Computed values

1. orthorhombic LaSc2Ga4 [Immm, no. 71], (100) face, 10.2-Å-thick slab: PET-MAD-S 1.6 (machine-learned potential) surface energy 1.38 J/m2